Compound	System	Theory	Remark	Result
adsorbate-free Cu(111)	O atom (bonded to C and Si) of intact adsorbed Si(nPr)(OMe)3, coverage 0.67 per nm²	RPBE ΔSCF on r2SCAN+rVV10 geometries	its lab check passed, but had no case like this	core-level O 1s binding energy (from the Fermi level, calibrated to one measured line) 532.91 eV
hydroxylated α-Al2O3(0001), with 5.1 terminal OH and 5.1 bridging OH per nm²	surface O atom (bonded to H and 3 Al; 2.2 Å below the surface's top heavy atom; one of 7 alike)	r2SCAN ΔSCF on r2SCAN+rVV10 geometries	-	core-level O 1s binding energy (from the vacuum level, calibrated to one measured line) 539.09 eV; core-level O 1s binding-energy shift (relative to the substrate's own line) 2.57 eV; initial-state part of the O 1s shift (relative to the substrate's own line) 1.92 eV; final-state (screening) part of the O 1s shift (relative to the substrate's own line) 0.65 eV
TaN(001)/a-Al2O3/TaN(001) stack with 4.8 extra O atoms per nm²	O atom (bonded to 3 Al at 1.81 to 1.86 Å; 5.1 Å into the amorphous Al2O3 from the electrode's outer plane) in a stack	r2SCAN ΔSCF	atoms' shifts narrowly missed their lab check; one small model of the interface; the stack has a lower, rebuilt form; the oxide's binding energies are probably too high	core-level O 1s binding energy (from the Fermi level, calibrated to one measured line) 532.20 eV
amorphous SiO2 with a surface Si-CH3 density of 4.1 nm⁻²	O atom (in CH2O2; bonded to H and C) of reacted HCOOH (turned into C2H5O2 (with CH3 from the slab, on Si)), coverage 0.69 per nm²	PBEsol ΔSCF on r2SCAN+rVV10 geometries	its lab check passed, but had no case like this; one small patch, and a learned potential made the glass; other products may be lower	core-level O 1s binding energy (from the vacuum level of the adsorbate-free surface, calibrated to one measured line) 538.15 eV; core-level O 1s binding-energy shift (relative to the substrate's own line) 0.84 eV
bare a-InGaZnO4	surface O atom (bonded to Ga, Zn and In, and to Zn of the adsorbate; 1.9 Å below the adsorbate-free surface's top heavy atom) beside intact adsorbed ZnCl2, coverage 0.86 per nm²	PBEsol ΔSCF on r2SCAN+rVV10 geometries	its lab check passed, but had no case like this; one small patch, and a learned potential made the glass	core-level O 1s binding energy (from the vacuum level of the adsorbate-free surface, calibrated to one measured line) 536.64 eV; core-level O 1s binding-energy shift (relative to the substrate's own line) 0.55 eV
amorphous HfO2 with 6.7 OH per nm²	O atom (bonded to C, and to 2 Hf of the surface) of intact adsorbed MeCHO, coverage 0.84 per nm²	r2SCAN ΔSCF on r2SCAN+rVV10 geometries	its lab check passed, but had no case like this; one small patch, and a learned potential made the glass; a bond of the surface opens	core-level O 1s binding energy (from the vacuum level of the adsorbate-free surface, calibrated to one measured line) 535.92 eV; core-level O 1s binding-energy shift (relative to the substrate's own line) 1.57 eV; initial-state part of the O 1s shift (relative to the substrate's own line) 0.85 eV; final-state (screening) part of the O 1s shift (relative to the substrate's own line) 0.72 eV
Mo(110), with half a layer of O in threefold hollows (2×1)	O atom (in O4Ru; bonded to Ru, and to 3 Mo of the surface; one of 2 alike) of reacted RuO4 (split into O3Ru (on Mo) and O (on Mo)), coverage 0.89 per nm²	PBEsol ΔSCF on r2SCAN+rVV10 geometries	its lab check passed, but had no case like this; other products may be lower	core-level O 1s binding energy (from the Fermi level, calibrated to one measured line) 530.47 eV
4H-SiC(0001), with one H on each top Si atom	O atom (in HO2; bonded to O, and to Si of the surface; accepting an H bond from O) of reacted O3 (split into OH (with H from the slab, on Si) and HO2 (with H from the slab, on Si)), coverage 1.02 per nm²	HSE06 ΔSCF on r2SCAN+rVV10 geometries	other products may be lower; less sure, as electrons probably drifted into a level that the hole pulls down	core-level O 1s binding energy (from the vacuum level of the adsorbate-free surface, calibrated to one measured line) 538.25 eV
β-Si3N4 (0001) facet functionalized with NH2 at 6.0/nm² and NH at 6.0/nm²	O atom (bonded to H and C; accepting an H bond from N, donating an H bond to O) of intact adsorbed hexafluoroacetylacetone (enol), coverage 0.67 per nm²	HSE06 ΔSCF on r2SCAN+rVV10 geometries	its lab check passed, but had no case like this; at best metastable, as a reacted form is lower	core-level O 1s binding energy (from the vacuum level of the adsorbate-free surface, calibrated to one measured line) 535.99 eV
adsorbate-free W(110)	O atom (bonded to N, and to W of the surface) of intact adsorbed NO, coverage 0.88 per nm²	r2SCAN ΔSCF on r2SCAN+rVV10 geometries	its lab check passed, but had no case like this; at best metastable, as a reacted form is lower	core-level O 1s binding energy (from the Fermi level, calibrated to one measured line) 530.76 eV
bare anatase TiO2(101)	O atom (in C5HF6O2; bonded to C, and to Ti of the surface; one of 2 alike) of reacted hexafluoroacetylacetone (enol) (split into C5HF6O2 (on Ti) and H (on O)), coverage 0.86 per nm²	r2SCAN ΔSCF on r2SCAN+rVV10 geometries	its lab check passed, but had no case like this; other products may be lower	core-level O 1s binding energy (from the vacuum level of the adsorbate-free surface, calibrated to one measured line) 537.36 eV; core-level O 1s binding-energy shift (relative to the substrate's own line) 1.78 eV; initial-state part of the O 1s shift (relative to the substrate's own line) 0.71 eV; final-state (screening) part of the O 1s shift (relative to the substrate's own line) 1.07 eV
2×1-reconstructed Si(100) slab with both atoms of every dimer singly H-terminated	O atom (in C2H5O; bonded to C, and to Si of the surface) of reacted MeCHO (turned into C2H5O (with H from the slab, on Si)), coverage 0.85 per nm²	HSE06 ΔSCF on r2SCAN+rVV10 geometries	other products may be lower	core-level O 1s binding energy (from the vacuum level of the adsorbate-free surface, calibrated to one measured line) 536.17 eV